Within r2SCAN meta-GGA, Se substituting for Br in CdSbS2Br (C2/m) (16.7% Se) is found to have a total spin magnetic moment of the cell of 0.918 μB and a highest spin magnetic moment among all atomic sites of 0.163 μB.
The (010) surface plane of marcasite iron ditelluride (9.4 Å film) was studied in DFT-LDA (remark: doubtful: it includes the strain energy of another functional's geometry), where its E_surf equals 1.16 J/m2.
The (100) surface plane of WMoN₂ (Imm2) (7.1 Å film) was studied in PET-MAD-S 1.6 (machine-learned potential), where its E_surf equals 2.07 J/m2.
Within MACE-MPA-0 (machine-learned potential), Ni₃AuIn₂ (I4mm) is found to have a stiffness matrix element C44 of 9.75 GPa, a Voigt-Reuss-Hill Poisson ratio ν_VRH of 0.406, a polycrystalline P-wave velocity of 3.428 km s⁻¹, a polycrystalline transverse sound velocity of 1.361 km s⁻¹ and a θD from the mean sound velocity of 180.6 K.
The (112̄0) surface plane of CdZn₃O₄ (P3m1) (6.6 Å film) was studied in PBE+D3(BJ), where its E_vac − E_VBM equals 5.95 eV.
Within vdW-DF2, the (001) surface plane of CoNiAl₂ (P2₁) (9.1 Å film) is found to have a vacuum work function of 4.35 eV.
InC (Fm3̄m) was studied in rev-vdW-DF2, where its density of states within about 0.4 eV of the Fermi energy equals 0.514 states/eV per atom.
Within DFT (PBEsol), Hf2Ti4SiGeO16 (I222) (remark: doubtful) is found to have a mh* (harmonic average over directions) of 1.990 m_e.
Within r2SCAN meta-GGA, the (010) surface plane of Mg₂SnS₃ (Immm) (5.5 Å film) is found to have an E_vac − E_VBM of 5.09 eV.
A neutral vacant oxygen site (site 2 of 2) in YLuO₃ (R32) (30-atom cell, from the pure elements) was studied in DFT (PBE), where its E_f equals 6.57 eV.
A neutral bromine-on-chlorine antisite (1-fold site) in Cs₂Ge₂Cl₃Br₃ (Cm) (30-atom cell, from the pure elements) was studied in DFT (PBE) (remark: doubtful: it includes the strain energy of another functional's geometry), where its E_f equals 0.39 eV.
In substituting for Sn in SnSe2O6 (Pa-3) (1 in 4) was studied in DFT (PBE), where its total spin magnetic moment of the cell equals 0.998 μB and its highest spin magnetic moment among all atomic sites equals 0.054 μB.